Computed values

According to r²SCAN+rVV10, Y₂O₃(111) (bixbyite phase, hydroxylated, 3.1 μ-OH/nm²) + 2.1 adsorbed HF/nm² (1.94 nm² supercell) (remark: from a provisional projection) has a mean H-O ICOHP for added H bonded to 1 O of -9.37 eV and an ICOBI_avg (H–O) for added H with 1 H–O bonds of 0.83.

At the r²SCAN+rVV10 level, fluorinated m-HfO₂(001), 7.6 bridging F nm⁻², after an uptake of 0.9 HF nm⁻² (1.05 nm² supercell) (remark: from a provisional projection; the starting surface has a lower form) shows a mean H-O ICOHP for added H bonded to 1 O of -9.12 eV and an ICOBI_avg (H–O) for added H with 1 H–O bonds of 0.76.

According to r²SCAN+rVV10, initially bare rutile TiO2(110), after adsorbing 5.2 HF per nm² (1.15 nm² cell) (remark: a rebuilt layer, which a real surface needn't reach; from a provisional projection; sensitive to the slab's thickness) has a mean H-O ICOHP for added H bonded to 1 O of -9.17 eV and an ICOBI_avg (H–O) for added H with 1 H–O bonds of 0.76.

According to r²SCAN+rVV10, bixbyite-type In₂O₃(111) prefluorinated with 3.4 F/nm² in bridge sites, after uptake of 1.1 HF/nm² (1.78 nm² supercell) (remark: a rebuilt layer, which a real surface needn't reach; from a provisional projection) has a mean H-O ICOHP for added H bonded to 1 O of -9.21 eV and an ICOBI_avg (H–O) for added H with 1 H–O bonds of 0.75.

At the r²SCAN+rVV10 level, the ZnO (0001) facet (wurtzite, fluorinated, bridging F density 5.6 nm⁻²) after an areal HF uptake of 7.4 nm⁻² (1.08 nm² supercell) (remark: a rebuilt layer, which a real surface needn't reach; from a provisional projection; the polar slab has an unscreened field) shows a mean H-O ICOHP for added H bonded to 1 O of -8.91 eV and an ICOBI_avg (H–O) for added H with 1 H–O bonds of 0.70.

At the r²SCAN+rVV10 level, a rearranged OH-bearing amorphous Al₂O₃ surface at an adsorbed HCl coverage of 3.6 nm⁻² (1.11 nm² supercell) (remark: a rebuilt layer, which a real surface needn't reach; from a provisional projection; one patch of a glass that a learned potential made) shows a mean H-O ICOHP for added H bonded to 1 O of -9.03 eV and an ICOBI_avg (H–O) for added H with 1 H–O bonds of 0.74.

According to r²SCAN+rVV10, a rearranged form of amorphous SiO2 with OH, after adsorbing 5.5 HF per nm² (1.45 nm² cell) (remark: a rebuilt layer, which a real surface needn't reach; from a provisional projection; one patch of a glass that a learned potential made) has a mean H-O ICOHP for added H bonded to 1 O of -8.75 eV and an ICOBI_avg (H–O) for added H with 1 H–O bonds of 0.69.